1. CsKPdGe2 in P-6m2, hexagonal: DFT-PBEsol Hill shear modulus 7.88 GPa, isotropic Young's modulus in the Voigt–Reuss–Hill (VRH) scheme 20.74 GPa, ν_H 0.317
2. Na2Li2ZrO4 in C2/m, monoclinic: DFT-PBEsol Hill shear modulus 43.84 GPa, isotropic Young's modulus in the Voigt–Reuss–Hill (VRH) scheme 109.1 GPa, ν_H 0.245, longitudinal sound speed in the polycrystalline material 6.264 km s⁻¹, speed of sound (shear waves, polycrystal) 3.642 km s⁻¹
3. NaHSe (sodium hydrogen selenide) in P21/m, monoclinic: PET-OMAD-S (machine-learned potential) Hill shear modulus 5.92 GPa, isotropic Young's modulus in the Voigt–Reuss–Hill (VRH) scheme 16.17 GPa, ν_H 0.367, longitudinal sound speed in the polycrystalline material 3.043 km s⁻¹, speed of sound (shear waves, polycrystal) 1.395 km s⁻¹, elastic Debye temperature θ_D 176.2 K
4. MgVO3 in Cmcm, orthorhombic: PET-OMat-S+D3(BJ) (machine-learned potential) Hill shear modulus 31.68 GPa, isotropic Young's modulus in the Voigt–Reuss–Hill (VRH) scheme 86.93 GPa, ν_H 0.372, longitudinal sound speed in the polycrystalline material 7.353 km s⁻¹, speed of sound (shear waves, polycrystal) 3.321 km s⁻¹, elastic Debye temperature θ_D 459.9 K
5. Pd2CuAu in P4/mmm, tetragonal: EAM (force field) Hill shear modulus 38.92 GPa, isotropic Young's modulus in the Voigt–Reuss–Hill (VRH) scheme 108.3 GPa, C11 224.4 GPa, C12 119.8 GPa, C13 155.9 GPa, C33 181.8 GPa
6. La3AuN3 in P4/mmm, tetragonal: PET-OMat-S (machine-learned potential) Hill shear modulus 57.20 GPa, isotropic Young's modulus in the Voigt–Reuss–Hill (VRH) scheme 146.8 GPa, C11 172.6 GPa, C12 80.59 GPa, C13 64.43 GPa, C33 260.2 GPa
7. Sr2AuAs in Fm-3m, cubic: DFT-PBEsol Hill shear modulus 29.67 GPa, isotropic Young's modulus in the Voigt–Reuss–Hill (VRH) scheme 73.86 GPa, C11 102.3 GPa, C12 21.19 GPa, C44 24.03 GPa
8. Ge6S2Te3Se in Cm: PET-MAD-S 1.6 (machine-learned potential) Hill shear modulus 19.70 GPa, isotropic Young's modulus in the Voigt–Reuss–Hill (VRH) scheme 48.06 GPa, ν_H 0.220, longitudinal sound speed in the polycrystalline material 3.229 km s⁻¹, speed of sound (shear waves, polycrystal) 1.935 km s⁻¹, elastic Debye temperature θ_D 217.1 K